Simulation summary

Compound; Symmetry; Method; Result
HgBa2CuO4; P4/mmm; PBEsol; volume per atom 18.0 Å^3/atom
tetragonal CdMn2SiO5; P4/nmm; r2SCAN; maximum site-projected spin moment 4.580 Bohr magnetons